Computed values

wurtzite-type GaN with zinc substituted on 4.17% and titanium on 4.17% of the cation sites (stress-free, one quasi-random Ga44Zn2Ti2N48 cell) was studied in r2SCAN (remark: the same calculation in HSE06 missed its lab check), where its calculated bandgap (counting any defect levels) equals 2.30 eV.
Within HSE06, self-trapped holes (a peroxide at charge +2) in amorphous In-Ga-Zn oxide (In:Ga:Zn = 2:1:1) (on atoms within a few Å of an O site at the top of the valence band, originally bonded to Ga at 1.94 Å, Zn at 1.95 Å, In at 2.06 Å, Fermi level at the conduction band minimum, against the perfect film) (remark: a learned potential made the glass; not checked against measurements, and a related check on crystals missed; one site in one model) is found to have an E^f (q = +2) of 2.75 eV.
Within HSE06 ΔSCF on r2SCAN+rVV10 geometries, a Cl atom (in Cl3Hf; bonded to Hf; accepting an H bond from O; one of 3 alike) of the adsorbed product of the step O-H* + HfCl4 → O-HfCl3* + HCl on α-cristobalite SiO2(101) with 4.9 single silanols per nm² (coverage 0.61 per nm²) (remark: not checked against measurements; the product may have lower forms) is found to have a Cl 2p3/2 core-level shift with respect to Hf-bound Cl in gaseous HfCl4 of -1.28 eV.
An O atom (bonded to 1 Ga and 2 Zn; 3.14 Å from the defect) at an O vacancy holding one H (charge +1; as H on metal; the missing O was bonded to 2 Ga and 1 Zn; nearest metals Ga at 1.8 Å, Ga at 2.1 Å, Ga at 3.2 Å, Zn at 3.4 Å and Zn at 3.4 Å) in a-In–Ga–Zn–O with cation ratio In:Ga:Zn = 1:1:2 was studied in HSE06 on r2SCAN geometries (remark: such values missed their lab check; a learned potential made the glass; includes a lasting rearrangement of the glass), where its C_Q(¹⁷O) equals 6.09 MHz.
Within r2SCAN+rVV10, a surface Hf atom (bonded to 6 O, and to N of the adsorbate; 1.7 Å below the adsorbate-free surface's top heavy atom; one of 2 alike) beside the adsorbed product of the step O-H* + Hf(NEt2)4 → O-Hf(NEt2)3* + HNEt2 on hydroxylated m-HfO2(-111) slab with 2.3 singly coordinated and 2.3 bridge-bonded OH groups per nm² of surface (coverage 0.76 per nm²) (remark: the product may have lower forms) is found to have a shortest Hf–O bond of 2.10 Å, a longest Hf–O bond length of 2.29 Å and a substrate–adsorbate bond distance d(Hf–N) of 2.41 Å.
Interstitial N paired with Zn substituting for Cu in copper in Fm-3m, no. 225 (108-site supercell, 1.99 Å apart, sharing 4 host neighbours, N beside 5 Cu) was studied in PBEsol on rescaled r2SCAN geometries (remark: not checked against measurements), where its E_bind (> 0 attractive, < 0 repulsive) equals -0.113 eV.
the reaction SiCl3CH3* → SiCl2CH3* + Cl* on Si-terminated ZrSi2(021) (axes c < a < b) was studied in harmonic transition-state theory on rev-vdW-DF2 (remark: this method missed its lab check on barriers; DFT didn't follow the whole path), where its log10 of the forward rate constant in s⁻¹ at 200 °C equals 8.7, its log10 of the forward rate constant in s⁻¹ at 300 °C equals 9.3, its log10 of the forward rate constant in s⁻¹ at 400 °C equals 9.7, its log10(k_rev/s⁻¹) at 300 °C, per site at unit coverages equals -3.7 and its log10 of the reaction probability per gas-surface collision at 300 °C equals -3.6.
Within HSE06, a pair made of substitutional tellurium and substitutional gold in elemental silicon (net spin 1 μB at charge 0 and 0 μB at charge -1) is found to have a mass-weighted lattice relaxation ΔQ between the 0 and -1 charge states of 2.36 amu^½ Å and a peak atomic displacement for the 0/-1 charge-state pair of 0.11 Å.